First-principles data

asymmetric 48.2° grain boundary (5 -7 1)/(-1 -1 1) (Σ15) in fcc Ir by PBEsol + SOC + Landauer transport (remark: the same calculation in r2SCAN missed its lab check) => area-specific resistance 0.621 fΩ m², R̄ (incident from (5 -7 1) grain) 55.3 %, R̄ (incident from (-1 -1 1) grain) 52.2 %, Landauer G/A 0.8659 ×10¹⁵ S/m²
Σ21 (111) twist grain boundary in fcc Cu by r²SCAN + Landauer transport (remark: this method missed its lab check) => area-specific resistance 0.101 fΩ m², ⟨R⟩, average electron reflection probability 10.1 %, Landauer G/A 1.002 ×10¹⁵ S/m²